MnBi₂TeO₈ (No. 12) / r²SCAN+U / states at the Fermi level per eV per atom of its element (Bi 6s): 0.17 / states at the Fermi level per eV per atom of its element (Bi 6p): 0.014 / states at the Fermi level per eV per atom of its element (Mn 3d): 0.053 / states at the Fermi level per eV per atom of its element (Te 5s): 0.002 / states at the Fermi level per eV per atom of its element (Te 5p): 0.013 / states at the Fermi level per eV per atom of its element (O 2p): 0.13
ordered Mg₀.₅Hg₀.₅O (No. 166), Fe_Mg / r²SCAN with HSE06 band edges / transition level above valence band (+2/+1): 0.60 eV / transition level below conduction band (+1/0): 0.45 eV
CaIrF₆·2H₂O (No. 14) / r2SCAN / quadrupole coupling size (Ir): 851 MHz / highest NQR line (Ir): 425 MHz
MnTeS (No. 216) / r²SCAN + SOC / orbital moments (spins along c, Mn): 0.023 μB / orbital moments (spins along c, Te): 0.037 μB / orbital moments (spins along a, Mn): 0.019 μB / orbital moments (spins along a, Te): 0.035 μB
AlGa₂Sb₃ (No. 119) / r²SCAN + SOC (remark: The undoped crystal's own electrons and holes change the coefficient by 10 μV/K or more up to 10¹⁹ per cm³ at 900 K, and the second set's often at heavier doping and lower temperature too. Those values hang on the gap, and on giving electrons and holes the same relaxation time. r2SCAN usually makes a gap too narrow. HSE06 gives these bands a gap of 0.96 eV) / undoped Seebeck coefficient (300 K): -627 μV/K
Ca₆Ge₂N (No. 225) / r2SCAN / calculated least direct gap: 0.49 eV
NiAs-type titanium monoantimonide (No. 194) / r2SCAN / rms displacement along one axis at 0 K (Ti): 0.045 Å / rms displacement along one axis at 0 K (Sb): 0.036 Å
BiBaSbO₆ (No. 163), Bi_Ba, assuming phase equilibrium with the bulk decomposition products / r²SCAN with HSE06 band edges (remark: further charges may be stable) / formation energy with Fermi level at valence band top (charge +1): -0.63 eV
Li2HgGeF8 (C2/m) / r2SCAN / quadrupole coupling size (Hg): 360 MHz / highest NQR line (Hg): 196 MHz
dysprosium(III) iodate (Dy(IO₃)₃) (No. 14), Oᵢ / r²SCAN with HSE06 band edges (remark: 4f levels left out) / transition level above valence band (+3/+2): 0.12 eV
NdOs4As12 (Im-3), 189Os Mössbauer spectrum / r2SCAN / quadrupole coupling (Os): 10.86 mm/s / field gradient Vzz (Os): 15.2 ×10²¹ V/m² / field gradient's asymmetry (Os): 0.00
Ir₂RuTe₆ (No. 12) / r2SCAN / field gradient Vzz (Ir): 11.2 ×10²¹ V/m² / field gradient's asymmetry (Ir): 0.67
defect chalcopyrite zinc aluminum selenide, Alᵢ / r²SCAN with HSE06 band edges / transition level above valence band (+1/-1): 3.11 eV / transition level below conduction band (+1/-1): 0.19 eV
AuIrLa₃ (No. 2) / r2SCAN / field gradient Vzz (Ir): -13.7 ×10²¹ V/m² / field gradient's asymmetry (Ir): 0.61 / quadrupole coupling size (Ir): 269 MHz / highest NQR line (Ir): 143 MHz / field gradient Vzz (Au): 15.6 ×10²¹ V/m² / field gradient's asymmetry (Au): 0.64
IrEu₂H₅ (No. 107) / r²SCAN+U / Curie temperature: 21 K / mean field temperature: 32 K / Curie Weiss temperature: 32 K / magnon bandwidth: 5.5 meV / spin wave stiffness: 4.8 meV Å² / exchange stiffness: 0.26 pJ/m; vs experiment: IrEu2H5 (Fm-3m): Curie temperature = 20 K
PtOF₂ (No. 29), F_O / r²SCAN+rVV10 with HSE06 band edges / transition level below conduction band (0/-1): 0.22 eV
Zr₃Y₄O₁₂ (No. 2), Co_Zr, on the 1a site, fractional coordinates 0, 0, 0 / r²SCAN with HSE06 band edges / unpaired electrons (charge +3): 2
MnSrSbF (No. 129) / r²SCAN + SOC / orbital moments (spins along c, Mn): 0.033 μB / orbital moments (spins along a, Mn): 0.027 μB
Pt₂NiV (No. 139) / r2SCAN / Curie Weiss temperature: 93 K
SnAu₂Ag₈ (No. 12), 197Au Mössbauer effect / r2SCAN / quadrupole splitting (Au): 0.36 mm/s / field gradient Vzz (Au): 3.40 ×10²¹ V/m² / field gradient's asymmetry (Au): 0.02
PtLa₂Ba (No. 160) / r2SCAN / calculated band gap: 0.00 eV
InAuGd (No. 189) / r2SCAN / sizes of spin moments (with spin-orbit coupling, Gd): 7.09 μB
R-3m GeSb2Te4(0001) on P42/nmc HgI2(001) / r²SCAN+rVV10 with HSE06 band edges (remark: this method missed its lab check) / conduction offset (film less substrate): -0.09 eV
orthorhombic BiBO, Gd_Bi, growth conditions giving the lowest defect formation energy / r²SCAN with HSE06 band edges (remark: further charges may be stable) / formation energy with Fermi level in mid gap: 0.11 eV
β-NaFeO2-type cadmium germanium nitride / GW (G0W0@r²SCAN) / calculated band gap with spin-orbit coupling: 2.39 eV
orthorhombic CsO(010)/cubic PbSe(111) interface / r²SCAN+rVV10 with HSE06 band edges (remark: this method missed its lab check) / valence offset (film less substrate): 0.09 eV / conduction offset (film less substrate): 3.16 eV
tetragonal NbP(001) on a rhombohedral Ba₃W₂O₉(112̄0) substrate / r²SCAN+rVV10 with HSE06 band edges (remark: this method failed a lab check: a barrier's change between two metals on one substrate) / electron barrier: 3.48 eV / hole barrier: 1.44 eV
Bi3(TeO6)(BO3) (P63), Co on Te's site, in the growth that favours it most / r²SCAN with HSE06 band edges (remark: further charges may be stable) / formation energy with Fermi level at valence band top (charge -3): 7.37 eV / formation energy with Fermi level at valence band top (charge -4): 10.64 eV
Sr3Lu4O9 (R32) / GW (G0W0@r²SCAN) / calculated least direct gap: 5.34 eV / calculated band gap with spin-orbit coupling: 5.16 eV / calculated least direct gap with spin-orbit coupling: 5.16 eV
IrTbGe₂ (No. 71), 193Ir Mössbauer effect / r2SCAN / quadrupole splitting (Ir): -2.61 mm/s / field gradient Vzz (Ir): -15.5 ×10²¹ V/m² / field gradient's asymmetry (Ir): 0.76
Au₂Ce₃Sb₃ (No. 194) / r²SCAN+rVV10 / field gradient Vzz (Au): -6.73 ×10²¹ V/m² / field gradient's asymmetry (Au): 0.01 / quadrupole coupling size (Au): 89.0 MHz / highest NQR line (Au): 44.5 MHz
stibnite antimony(III) sulfide / r²SCAN + SOC / undoped conductivity over relaxation time (a, 600 K): 2e-06 ×10¹⁸ per Ω m s / undoped conductivity over relaxation time (b, 600 K): 2e-05 ×10¹⁸ per Ω m s / undoped conductivity over relaxation time (c, 600 K): 5e-06 ×10¹⁸ per Ω m s